First-principles data

According to r²SCAN, KFe2As2 (I4/mmm) has a magnetic moment per atom of 0.48 μ_B/atom.

According to LDA, an ultrathin sheet of HfTe2 (P-3m1) (5 layers) has a density of electronic states g(E) within roughly 0.2 eV on either side of the Fermi level of 0.301 states/eV per atom.

At the WC level, TiPtSiGe (Pmn2_1) shows a density of electronic states g(E) within roughly 0.2 eV on either side of the Fermi level of 0.406 states/eV per atom.

According to optB88-vdW, a neutral Be interstitial in BeSe (P63mc) (under -3% of biaxial strain in the (0001) plane, 36-atom cell, Se-rich) (remark: doubtful: it includes the strain energy of another functional's geometry) has a formation enthalpy of 6.69 eV.

According to HSEsol, a thin (11-20)-oriented layer of InGaNAs (about 7 Å thick (on the ordered crystal's own axes), with P for the outermost As) has a calculated minimum vertical band gap of 0.585 eV.

At the PBE+D3(BJ) level, an ultrathin sheet of InGaSe2 (R3m) (2 layers) (remark: doubtful) shows an electron affinity (EA) of 4.36 eV.

At the r²SCAN level, LuNi4P2 (001) (P4_2/mnm) (5.3 Å film) shows a work function φ of 4.22 eV.

At the r²SCAN+SOC level, a thin (11-20)-oriented layer of NbN (about 8 Å thick, with Zr for the outermost Nb) shows a density of electronic states g(E) within roughly 0.2 eV on either side of the Fermi level of 0.622 states/eV per atom.

According to r²SCAN, Co2NiSi6 (100) (I4/mmm) (5.6 Å film) has an electronic density of states at the Fermi level N(EF) of 0.441 states/eV per atom.

At the PBE level, Cd3SSeTe (Imm2) shows a formation energy of -0.56 eV atom⁻¹.

At the LDA level, InGaSb2 (11-20) (P3m1) (6.7 Å film) (remark: doubtful: it includes the strain energy of another functional's geometry) shows a surface formation energy of 0.50 J/m^2.

As measured, Bi2Te2Se (R-3m) has a band gap of 0.3 eV (n-type). At the vdW-DF2 level, an ultrathin sheet of kawazulite (Bi2Te2Se) (2 layers) shows a calculated band gap of 0.55 eV.

According to PBE, the (111) surface of fluorite-type PtSn2 (Fm-3m) (15.1 Å film) has a surface formation energy of 0.49 J/m^2.

According to PET-OMat-S (machine-learned potential), the (010) surface of Mg3Cd2O5 (Immm) (6.7 Å film) has a surface formation energy of 0.61 J/m^2.

At the HSE06@PBE level, Cd2SeTe (11-20) (P3m1) (4.4 Å film) shows a calculated band gap of 2.95 eV.

At the SevenNet-0 (machine-learned potential) level, Ni2GaBi (100) (Pmn2_1) (8.1 Å film) shows a surface formation energy of 0.90 J/m^2.

At the r²SCAN level, FePtPd2Ni4 (P4mm) shows a cell length a of 3.723 Å and a c of 7.240 Å.

At the PBEsol level, CdV2O6 (010) (C2/m) (5.4 Å film) shows a surface formation energy of 0.41 J/m^2.

At the rVV10 level, mackinawite (FeS) (P4/nmm) shows a density of electronic states g(E) within roughly 0.2 eV on either side of the Fermi level of 0.534 states/eV per atom and a mean Fermi velocity ⟨vF⟩ of 3.065 10⁵ m/s.

When CsCl (Pm-3m) is measured, the band gap is 8.2 eV. According to HSE06@PBE, alpha-CsCl (Pm-3m) has a calculated widest DOS gap near the Fermi level EF of 6.643 eV and a calculated ε(lowest unoccupied) − ε(highest occupied) of 6.643 eV.

According to optB88-vdW, a neutral S monovacancy in Sn2SeS3 (P-3m1) (36-atom cell, from the pure elements) (remark: doubtful: it includes the strain energy of another functional's geometry) has a formation enthalpy of 1.79 eV.

According to RPBE, BC8 Si (110) (11.8 Å film, hydrogen-capped) has an electron affinity (EA) of 4.12 eV.

According to PBEsol, AlBNSb (11-20) (R3m) (8.5 Å film) has a nearest-neighbor distance averaged over all atoms of 1.785 Å, a film thickness t from the outermost nuclear positions of 7.821 Å and a shortest interatomic distance of 1.413 Å.

At the PBEsol level, a neutral Ge vacancy (site 7 of 10) in SnGe10Si (Pm) (24-atom cell) shows a density of electronic states g(E) within roughly 0.4 eV on either side of the Fermi level of 0.188 states/eV per atom.